Calculated properties

formula & symmetry & method & atomic volume [A^3/atom] \\
\hline
Tl4SbAsBi2 & I-4 & r2SCAN+SOC & 38 \\
Ca2SeTe & P-6m2 & vdW-DF3-opt2 & 35 \\
Cd3Se2Te & Imm2, no. 44 & DFT (PBEsol) & 30 \\
AgCuSn & P-6m2, no. 187 & r2SCAN+D3(BJ) & 18 \\